First-principles data

| Formula | Theory | Remark | Result |
|---|---|---|---|
| PbSnO3/LaY0.5Ga0.5O3 on PbSnO3(001) | a dielectric-dependent hybrid with spin–orbit coupling | - | valence band lineup (PbSnO3 measured from LaY0.5Ga0.5O3) 0.720 eV; calculated bandgap of PbSnO3 3.003 eV; calculated bandgap of LaY0.5Ga0.5O3 6.668 eV |
| Ga0.5625Al0.4375N/Ga0.6875Al0.3125N on GaN(0001) | HSE06 with spin–orbit coupling | this method failed a lab check: barrier for holes | valence band lineup (Ga0.5625Al0.4375N measured from Ga0.6875Al0.3125N) -0.056 eV |
| Cd0.1875Mg0.8125S0.5Te0.5/GaSb0.875P0.125 on GaSb0.875P0.125(110) | HSE06 with spin–orbit coupling | - | valence band lineup (Cd0.1875Mg0.8125S0.5Te0.5 measured from GaSb0.875P0.125) -1.601 eV; calculated bandgap of Cd0.1875Mg0.8125S0.5Te0.5 2.552 eV; calculated bandgap of GaSb0.875P0.125 0.671 eV |
| GaN/Ga0.75In0.25N on GaN(0001) | HSE06 with spin–orbit coupling | this method failed a lab check: barrier for holes | valence band lineup (GaN measured from Ga0.75In0.25N) -0.267 eV |